{"formula": "YFeB₄", "sg": "Pbam, #55", "xc": "r2SCAN", "volume [A^3/atom]": 10}
{"formula": "FeB-type TiSi", "sg": "Pnma", "case": "(211) surface", "xc": "PBEsol", "workfunction [eV]": 4.1}
{"formula": "YAgIn2", "sg": "I4/mmm", "xc": "r2SCAN+rVV10", "G [GPa]": 39, "Young's modulus E [GPa]": 98}
{"formula": "HP-LaPtSn(112̄0) slab", "xc": "r2SCAN+rVV10", "surface energy [J/m²]": 1.4}
{"formula": "Lu₂ZrO₅", "sg": "C2/c, #15", "xc": "the study of doping limits (r2SCAN, against HSE06's band edges)", "p-type Fermi-level pinning energy above the valence-band maximum [eV]": 2.18, "CBM energy minus n-type Fermi-level pinning energy [eV]": 0.84, "lower of the n-type and p-type doping limits [eV]": 0.84}
{"formula": "MgIr₂Al(311) slab", "sg": "Fm3̄m, #225", "xc": "r2SCAN", "surface energy [J/m²]": 2.6}
{"formula": "1T-PtS2", "sg": "P-3m1", "xc": "r2SCAN", "computed E_g [eV]": 1.2, "experiment": "band gap 0.95 eV"}
{"formula": "Hf₂NbIn", "sg": "Cmcm, #63", "xc": "r2SCAN", "G [GPa]": 51, "Young's modulus E [GPa]": 133}
{"formula": "Ti₃N(112̄3) slab", "sg": "R3̄c, #167", "xc": "r2SCAN", "E_ads of CO (r2SCAN) [eV]": -4.538}
{"formula": "Cu₆FeTiSe₈(113) slab", "sg": "P4̄2m, #111", "xc": "r2SCAN", "surface energy [J/m²]": 0.5}
{"formula": "Tl₂CdTe₂", "sg": "P2₁/c, #14", "xc": "a fit to the RPA's screening (on r2SCAN's bands)", "inverse screening length μ [Å⁻¹]": 1.14}
{"formula": "Nb₂Cu₃Ga(101̄0) slab", "sg": "P6₃/mmc, #194", "xc": "r2SCAN", "surface energy [J/m²]": 2.1}
{"formula": "TbCo₂Ni₃", "sg": "Cmmm, #65", "xc": "r2SCAN", "bulk elastic modulus [GPa]": 154}
{"formula": "Nb₄AlC₃ MAX phase", "case": "face: (0 0 1), rich: C", "xc": "r2SCAN", "surface energy of the most stable (001) termination in the C-rich limit [J/m²]": 2.20, "(001) work function (most stable termination, C-rich limit) [eV]": 4.27}
{"formula": "Hf₃SnN₂(0001) slab", "sg": "P6₃/mmc, #194", "xc": "RPBE", "RPBE adsorption energy of N [eV]": -2.57}
{"formula": "ordered In₀.₈₇₅Ga₀.₁₂₅P", "sg": "F4̄3m, #216", "xc": "the study of doping limits (r2SCAN+rVV10, against HSE06's band edges)", "CBM energy minus n-type Fermi-level pinning energy [eV]": -0.71, "p-type Fermi-level pinning energy above the valence-band maximum [eV]": -0.38}
{"formula": "Cu₂MnTe₂", "sg": "P2/c, #13", "xc": "r2SCAN+rVV10", "bulk elastic modulus [GPa]": 67}
{"formula": "CaMgP₂Se₆", "sg": "R3, #146", "xc": "the study of doping limits (r2SCAN+rVV10, against HSE06's band edges)", "CBM energy minus n-type Fermi-level pinning energy [eV]": 0.87, "p-type Fermi-level pinning energy above the valence-band maximum [eV]": 0.38}
{"formula": "Sm₂GaTe", "sg": "Cmcm, #63", "xc": "HSE06", "remark": "4f levels left out", "computed E_g [eV]": 0.0}
{"formula": "CoNiGa₂", "sg": "Fm3̄m, #225", "xc": "r2SCAN", "magnetic moment per atom [μB/atom]": 0.3}
{"formula": "ordered CuBSe₁.₅S₀.₅", "sg": "C2, #5", "xc": "r2SCAN", "splitting between the lowest and next conduction bands at the conduction band minimum [eV]": 0.94, "minimum splitting between the top two valence bands near the VBM [eV]": 0.27, "minimum eigenvalue of the hole effective-mass tensor [mₑ]": 0.24, "hole effective mass in the heaviest direction [mₑ]": 2.66, "abs(E_v↑ − E_v↓) [eV]": 0.00, "splitting between the top two valence bands at the VBM [eV]": 0.34}
{"formula": "Ni4Ga3Si", "sg": "Im-3m", "xc": "r2SCAN", "magnetic moment per atom [μB/atom]": 0.0}
{"formula": "Nb₃Ge₂", "sg": "P6₃/mcm, #193", "xc": "r2SCAN", "volume [A^3/atom]": 17}
{"formula": "AlVO₄", "sg": "P1̄, #2", "xc": "r2SCAN+U", "density ρ [g/cm³]": 3.33, "decomposition energy (negative if stable) [meV/atom]": -32}